Simulation summary

compound; space group; functional; remark; result
Ba3PtAl10O20; C2/m; r²SCAN; -; "square root of the per-axis mean-square displacement (MSD) of Ba at 0 K 0.038 Å; square root of the per-axis mean-square displacement (MSD) of Pt at 0 K 0.025 Å; square root of the per-axis mean-square displacement (MSD) of Al at 0 K 0.043 Å; square root of the per-axis mean-square displacement (MSD) of O at 0 K 0.055 Å"
SnMnAgS₄; No. 74; r²SCAN; -; "square root of the per-axis mean-square displacement (MSD) of Ag at 0 K 0.048 Å; square root of the per-axis mean-square displacement (MSD) of Mn at 0 K 0.048 Å; square root of the per-axis mean-square displacement (MSD) of Sn at 0 K 0.039 Å; square root of the per-axis mean-square displacement (MSD) of S at 0 K 0.051 Å"
CH3NH3F; R3m; r2SCAN+rVV10; -; "square root of the per-axis mean-square displacement (MSD) of C at 0 K 0.094 Å; square root of the per-axis mean-square displacement (MSD) of H at 0 K 0.151 Å; square root of the per-axis mean-square displacement (MSD) of N at 0 K 0.076 Å; square root of the per-axis mean-square displacement (MSD) of F at 0 K 0.081 Å"
Hf(P2S6)2; I41/a; r²SCAN; -; "square root of the per-axis mean-square displacement (MSD) of Hf at 0 K 0.036 Å; square root of the per-axis mean-square displacement (MSD) of P at 0 K 0.051 Å; square root of the per-axis mean-square displacement (MSD) of S at 0 K 0.060 Å"
AlGaCu₂Te₄; No. 82; r2SCAN+rVV10; -; "square root of the per-axis mean-square displacement (MSD) of Cu at 0 K 0.051 Å; square root of the per-axis mean-square displacement (MSD) of Ga at 0 K 0.045 Å; square root of the per-axis mean-square displacement (MSD) of Al at 0 K 0.054 Å; square root of the per-axis mean-square displacement (MSD) of Te at 0 K 0.039 Å"
RhSrBaO₃; No. 12; r²SCAN; -; "square root of the per-axis mean-square displacement (MSD) of Ba at 0 K 0.036 Å; square root of the per-axis mean-square displacement (MSD) of Sr at 0 K 0.039 Å; square root of the per-axis mean-square displacement (MSD) of Rh at 0 K 0.033 Å; square root of the per-axis mean-square displacement (MSD) of O at 0 K 0.060 Å"
sodium pentasulfide (Na₂S₅); No. 62; r²SCAN; -; "square root of the per-axis mean-square displacement (MSD) of Na at 0 K 0.077 Å; square root of the per-axis mean-square displacement (MSD) of S at 0 K 0.064 Å"
MoTaN; No. 129; r²SCAN; -; "square root of the per-axis mean-square displacement (MSD) of Ta at 0 K 0.026 Å; square root of the per-axis mean-square displacement (MSD) of Mo at 0 K 0.029 Å; square root of the per-axis mean-square displacement (MSD) of N at 0 K 0.049 Å"
MoTaHfO₆; No. 163; r2SCAN+U; -; "square root of the per-axis mean-square displacement (MSD) of Hf at 0 K 0.029 Å; square root of the per-axis mean-square displacement (MSD) of Ta at 0 K 0.027 Å; square root of the per-axis mean-square displacement (MSD) of Mo at 0 K 0.031 Å; square root of the per-axis mean-square displacement (MSD) of O at 0 K 0.052 Å"
RhFeBa₃O₆; No. 167; r2SCAN+U; -; "square root of the per-axis mean-square displacement (MSD) of Ba at 0 K 0.035 Å; square root of the per-axis mean-square displacement (MSD) of Fe at 0 K 0.040 Å; square root of the per-axis mean-square displacement (MSD) of Rh at 0 K 0.030 Å; square root of the per-axis mean-square displacement (MSD) of O at 0 K 0.058 Å"
MgBa₂C₆O₆N₆; No. 148; r²SCAN; -; "square root of the per-axis mean-square displacement (MSD) of Ba at 0 K 0.038 Å; square root of the per-axis mean-square displacement (MSD) of Mg at 0 K 0.053 Å; square root of the per-axis mean-square displacement (MSD) of C at 0 K 0.051 Å; square root of the per-axis mean-square displacement (MSD) of O at 0 K 0.058 Å; square root of the per-axis mean-square displacement (MSD) of N at 0 K 0.057 Å"
Re₃Ba₅O₁₅Cl; No. 185; r²SCAN; -; "square root of the per-axis mean-square displacement (MSD) of Ba at 0 K 0.039 Å; square root of the per-axis mean-square displacement (MSD) of Re at 0 K 0.031 Å; square root of the per-axis mean-square displacement (MSD) of O at 0 K 0.063 Å; square root of the per-axis mean-square displacement (MSD) of Cl at 0 K 0.069 Å"
LiKS; No. 129; r²SCAN; -; "square root of the per-axis mean-square displacement (MSD) of K at 0 K 0.063 Å; square root of the per-axis mean-square displacement (MSD) of Li at 0 K 0.090 Å; square root of the per-axis mean-square displacement (MSD) of S at 0 K 0.057 Å"
TaCrSr₄O₈; No. 65; r2SCAN+U; -; "square root of the per-axis mean-square displacement (MSD) of Sr at 0 K 0.040 Å; square root of the per-axis mean-square displacement (MSD) of Cr at 0 K 0.035 Å; square root of the per-axis mean-square displacement (MSD) of Ta at 0 K 0.026 Å; square root of the per-axis mean-square displacement (MSD) of O at 0 K 0.059 Å"
CuCrP2Se6; C2; r2SCAN+rVV10; At 298 K the displacement of Cu is too large for harmonic theory to hold; "square root of the per-axis mean-square displacement (MSD) of Cu at 0 K 0.098 Å; square root of the per-axis mean-square displacement (MSD) of Cr at 0 K 0.044 Å; square root of the per-axis mean-square displacement (MSD) of P at 0 K 0.047 Å; square root of the per-axis mean-square displacement (MSD) of Se at 0 K 0.045 Å"
tusionite (MnSnB₂O₆); -; r2SCAN+U; -; "square root of the per-axis mean-square displacement (MSD) of Mn at 0 K 0.043 Å; square root of the per-axis mean-square displacement (MSD) of Sn at 0 K 0.030 Å; square root of the per-axis mean-square displacement (MSD) of B at 0 K 0.051 Å; square root of the per-axis mean-square displacement (MSD) of O at 0 K 0.054 Å"